Computed values

When a (1 0 0)-oriented Ti4Mo surface (space group I4/m) (10.7 Å thick film) is calculated with r²SCAN+rVV10, the γ_surf is 2.7 J/m2.
We ran PBEsol on a (0 1 0)-oriented MoPt2SiGe2 surface (space group Pmc21) (9.3 Å thick film) and found that its γ_surf is 2.7 J/m2.
When a (10-10)-oriented YPd2Si surface (space group P63/mmc) (11.0 Å thick film) is calculated with PET-OMAD-S (machine-learned potential), the γ_surf is 1.8 J/m2.
When a (11-20)-oriented Zr3NbN4 surface (space group R-3m) (6.4 Å thick film) is calculated with optB88-vdW (remark: doubtful: it includes the strain energy of another functional's geometry), the γ_surf is 2.8 J/m2.
When a (1 0 0)-oriented CaTiF6 surface (space group C2/m) (4.1 Å thick film) is calculated with r2SCAN, the γ_surf is 0.4 J/m2.
We ran r2SCAN on a (10-10)-oriented Zr3Rh2PdAl3 surface (space group P-62m) (12.3 Å thick film) and found that its γ_surf is 2.2 J/m2.
We ran r²SCAN+rVV10 on the (111) surface of L12 TiIr3 (space group Pm-3m) (4.4 Å film) and found that its γ_surf is 2.9 J/m2.
When a (1 1 0)-oriented ordered Mg0.75Zn0.25Au surface (space group P4/mmm) (11.5 Å thick film) is calculated with HSE06 (remark: doubtful: it includes the strain energy of another functional's geometry), the γ_surf is 0.9 J/m2.
We ran HSE06 on a (1 0 0)-oriented Mg2CuInS4 surface (space group I-42m) (14.0 Å thick film) and found that its γ_surf is 1.1 J/m2.
When a (1 0 0)-oriented Ag2TeI4 surface (space group I4/m) (12.0 Å thick film) is calculated with HSE06, the γ_surf is 0.2 J/m2.
We ran HSE12s on a (1 0 0)-oriented Nb2WSi2 surface (space group P4/mbm) (13.1 Å thick film) (remark: doubtful: it includes the strain energy of another functional's geometry) and found that its γ_surf is 2.7 J/m2.
When a (1 1 0)-oriented ordered W1.5Mo0.5Cr surface (space group P4/mmm) (8.6 Å thick film) is calculated with MACE-MPA-0 (machine-learned potential), the γ_surf is 3.0 J/m2.
We ran SevenNet-0 (machine-learned potential) on a (1 0 0)-oriented CdHgZnS3 surface (space group P21) (18.1 Å thick film) and found that its γ_surf is 0.3 J/m2.
When a (1 1 0)-oriented La2Ti2O7 surface (space group C2/m) (17.3 Å thick film) is calculated with HISS (remark: doubtful: it includes the strain energy of another functional's geometry), the γ_surf is 0.8 J/m2.
When a (1 1 0)-oriented Cs4TlCl5 surface (space group I4) (15.1 Å thick film) is calculated with LDA (remark: doubtful: it includes the strain energy of another functional's geometry), the γ_surf is 0.2 J/m2.
When the (110) surface of SrCuGe (space group I41md) (7.6 Å film) is calculated with HSE06 (remark: doubtful: it includes the strain energy of another functional's geometry), the γ_surf is 0.8 J/m2.
When a (0 1 0)-oriented RbKSe5 surface (space group Cm) (21.0 Å thick film) is calculated with PBEsol, the γ_surf is 0.3 J/m2.
When a (1 1 0)-oriented V5MnFe4 surface (space group P4/mmm) (4.0 Å thick film) is calculated with PBEsol, the γ_surf is 2.7 J/m2.
When the (010) surface of SrRh2B2 (space group Fddd) (9.3 Å film) is calculated with HSE06 (remark: doubtful: it includes the strain energy of another functional's geometry), the γ_surf is 1.7 J/m2.
We ran r²SCAN+SOC on a (11-20)-oriented Nb4V2Mo3 surface (space group P-3m1) (4.5 Å thick film) and found that its γ_surf is 2.6 J/m2.
We ran r²SCAN+SOC on a (0 0 1)-oriented Pt3Sn4 surface (space group C2/m) (5.4 Å thick film) and found that its γ_surf is 0.8 J/m2.
When the (010) surface of CdZnO2 (space group Cmc21) (19.0 Å film) is calculated with BEEF-vdW (remark: doubtful: it includes the strain energy of another functional's geometry), the γ_surf is 1.1 J/m2.
When a (11-20)-oriented ScMoO2 surface (space group R-3m) (4.5 Å thick film) is calculated with vdW-DF-cx (remark: doubtful: it includes the strain energy of another functional's geometry), the γ_surf is 1.2 J/m2.
We ran vdW-DF2 on a (11-20)-oriented Y2NiZnO6 surface (space group R-3) (10.9 Å thick film) (remark: doubtful: it includes the strain energy of another functional's geometry) and found that its γ_surf is 1.0 J/m2.
When a (0 1 0)-oriented Li2PbGeS3Se surface (space group Cm) (13.8 Å thick film) is calculated with PBEsol, the γ_surf is 0.4 J/m2.
We ran PBEsol on the (11-20) surface of HgZn3S3Se (space group R3m) (9.8 Å film) and found that its γ_surf is 0.4 J/m2.
When a (11-20)-oriented Nb2CSb surface (space group R-3m) (6.5 Å thick film) is calculated with MS-PBEl (remark: doubtful: it includes the strain energy of another functional's geometry), the γ_surf is 1.9 J/m2.
When a (0 1 0)-oriented Pd6ZnIn5 surface (space group C2/m) (6.8 Å thick film) is calculated with BEEF-vdW (remark: doubtful: it includes the strain energy of another functional's geometry), the γ_surf is 0.7 J/m2.
We ran vdW-DF-cx on a (10-10)-oriented Mg6MnGa2 surface (space group P-62m) (6.9 Å thick film) (remark: not the ground state; doubtful: it includes the strain energy of another functional's geometry) and found that its γ_surf is 0.9 J/m2.
When a (0 1 0)-oriented MnFe2Ni3 surface (space group Amm2) (5.2 Å thick film) is calculated with PET-OMat-S (machine-learned potential), the γ_surf is 2.3 J/m2.
When a (0 0 1)-oriented ScIrO4 surface (space group P21/c) (10.6 Å thick film) is calculated with MS-PBEl (remark: doubtful: it includes the strain energy of another functional's geometry), the γ_surf is 1.2 J/m2.
We ran HSE12s on a (0 1 0)-oriented Mg6S5Se surface (space group C2/m) (11.1 Å thick film) (remark: doubtful: it includes the strain energy of another functional's geometry) and found that its γ_surf is 1.0 J/m2.